Computed values

an O vacancy near the interface of Hf0.5Zr0.5O2/SiO2 on Si(001), 0.8 Å into the amorphous SiO2 from interface 3, the second interface of SiO2 with Hf0.5Zr0.5O2, at a site bonded to 1 Hf + 1 Si + 1 Zr / DFT-HSE06 (remark: one site in one model; one charge is only metastable; the defect moves or rebonds away from this site; not converged with the cell's size; this method missed its lab check; includes rebonding) / mass-weighted distortion ΔQ (+1/0): 11.3 amu^½ Å
interstitial H near the interfaces of the HfO2/SiO2/Si(110) structure, 2.7 Å into the amorphous SiO2 from interface 3, the second interface of SiO2 with HfO2, bonded to 1 O at charge +1, bonded to 2 Hf at charge -1 / DFT-HSE06 (remark: one site in one model; its depth differs with its charge; this method missed its lab check; includes rebonding) / mass-weighted distortion ΔQ (+1/-1): 13.2 amu^½ Å